{"compound": "FrCdAs", "space_group": "P-6m2, #187", "method": "r2SCAN-L", "volume per atom [Å³/atom]": 36.5}
{"compound": "SmBiO2Br2", "space_group": "P4mm, #99", "system": "1/1 superlattice", "method": "rev-vdW-DF2+SOC", "calculated electronic band gap [eV]": 0.00}
{"compound": "WMoAsPBr2", "space_group": "P3m1, #156", "system": "1/1 superlattice", "method": "PBEsol+DMFT", "largest screened d-shell local moment in the paramagnetic phase [μ_B]": 0.000, "maximum equal-time d-shell moment [μ_B]": 1.717}
{"compound": "VAgAu", "space_group": "C2/m, #12", "system": "2/2 superlattice", "method": "r2SCAN meta-GGA", "formation energy from the elements [eV per atom]": 0.17}